Computed values

According to HSE06 hybrid DFT, Ti2VRh9 [P-3m1] has an E_f of -0.71 eV atom⁻¹.

At the SevenNet-l3i5 (machine-learned potential) level, As1 Hf2 Zr2 [P-3m1] shows an E_f of -0.27 eV atom⁻¹.

At the OFR2 level, ordered InP0.5Sb0.5 [Cm] shows an E_f of -0.22 eV atom⁻¹.

According to HSE06 hybrid DFT, Hf1 Ir1 Ru1 Y1 [I4/mmm] has an E_f of -0.93 eV atom⁻¹.

At the r2SCAN meta-GGA level, Cs1 K1 Li1 P1 [R3m] shows an E_f of -0.41 eV atom⁻¹.

At the WC level, C2 Ta1 Zr1 [P-6] shows an E_f of -0.05 eV atom⁻¹.

At the WC level, Au1 Cu1 Y2 [Fm-3m] shows an E_f of -0.58 eV atom⁻¹.

According to HSE06 hybrid DFT, Pd1 Sb3 Ta2 [P-4m2] has an E_f of -0.23 eV atom⁻¹.

At the DFT (PBEsol) level, Ca1 Mg1 O2 [P4/nmm] shows an E_f of -2.66 eV atom⁻¹.

At the DFT (PBEsol) level, ordered Cd0.5Zn0.5S [P-4m2] shows an E_f of -0.70 eV atom⁻¹.

According to MACE-MPA-0 (machine-learned potential), C4 Si3 Zr1 [R3m] has an E_f of -0.04 eV atom⁻¹.

According to PET-OMat-S (machine-learned potential), GaAl2BP4 [R3m] has an E_f of -0.33 eV atom⁻¹.

According to DFT (PBEsol), cubic PbTiO3 [Pm-3m] has an E_f of -2.37 eV atom⁻¹. When PbTiO3 (tetragonal, P4mm) is measured, the formation enthalpy is -1145.2 kJ/mol, or -2.3738 eV/atom (298 K).

At the TM level, Rb2ZnGeSe4 [I-42m] shows an E_f of -0.86 eV atom⁻¹.

At the HSE06 hybrid DFT level, PdPt2As2 [R-3m] shows an E_f of -0.47 eV atom⁻¹.

At the MACE-MPA-0+D3(BJ) (machine-learned potential) level, Ag1 As1 O4 Zn1 [Cmcm] shows an E_f of -1.18 eV atom⁻¹.